First-principles data

## low-density amorphous InGaZnO4 (5.24 g/cm³), In atom (bonded to 5 O; 2.75 Å from the defect) at an O vacancy holding two H (charge 0; as two H on metals; the missing O was bonded to 2 In and 2 Zn; nearest metals In at 1.9 Å, In at 2.2 Å, Zn at 2.3 Å, Zn at 2.3 Å and Ga at 3.4 Å)
DFT (r2SCAN) results
remark: not checked against measurements; a learned potential made the glass; with the core hole its sign may differ
initial-state chemical shift of the In 1s binding energy from its mean in the defect-free film: -0.03 eV
In 1s BE shift (initial state only, same atom, defective minus pristine): 0.04 eV